single Co adatom on Al(111) with 0.25 ML Ge substituted into the top layer by transition-state theory on PBEsol with r²SCAN+rVV10's prefactor (remark: not checked against measurements; the adatom is metastable, as it's lower once it enters or rearranges the surface; functionals disagree on its spin; the added element's arrangement is assumed; the prefactor is assumed, and may be tenfold off; only a scale, as the barrier is under 3 kT) → atomic exchange rate per path, adatom with surface atom, at 25 °C 4.9e+12 s⁻¹, atomic exchange rate per path, adatom with surface atom, at 100 °C 5.1e+12 s⁻¹, atomic exchange rate per path, adatom with surface atom, at 250 °C 5.3e+12 s⁻¹, atomic exchange rate per path, adatom with surface atom, at 400 °C 5.5e+12 s⁻¹
Pb adatom on Au(100) by transition-state theory on RPBE with r²SCAN+rVV10's prefactor (remark: the same calculation in r2SCAN+rVV10 missed its lab check on barriers; the prefactor is assumed, and may be tenfold off) → atomic exchange rate per path, adatom with surface atom, at 25 °C 8.8e+07 s⁻¹, atomic exchange rate per path, adatom with surface atom, at 100 °C 6.2e+08 s⁻¹, atomic exchange rate per path, adatom with surface atom, at 250 °C 5.7e+09 s⁻¹, atomic exchange rate per path, adatom with surface atom, at 400 °C 2e+10 s⁻¹
Re adatom on Pd(111) by transition-state theory on RPBE with PBEsol's prefactor (remark: the same calculation in r2SCAN+rVV10 missed its lab check on barriers; functionals disagree on its spin; the slab's magnetism may be an artefact; the prefactor is assumed, and may be tenfold off) → atomic exchange rate per path, adatom with surface atom, at 25 °C 30000 s⁻¹, atomic exchange rate per path, adatom with surface atom, at 100 °C 1.3e+06 s⁻¹, atomic exchange rate per path, adatom with surface atom, at 250 °C 9e+07 s⁻¹, atomic exchange rate per path, adatom with surface atom, at 400 °C 9.5e+08 s⁻¹
single W adatom on Ta(110) with 0.25 ML Ir substituted into the top layer by transition-state theory on PBEsol with r²SCAN+rVV10's prefactor (remark: not checked against measurements; the added element's arrangement is assumed; the prefactor is assumed, and may be tenfold off) → atomic exchange rate per path, adatom with surface atom, at 25 °C 6.1e-10 s⁻¹, atomic exchange rate per path, adatom with surface atom, at 100 °C 1.5e-05 s⁻¹, atomic exchange rate per path, adatom with surface atom, at 250 °C 1.5 s⁻¹, atomic exchange rate per path, adatom with surface atom, at 400 °C 900 s⁻¹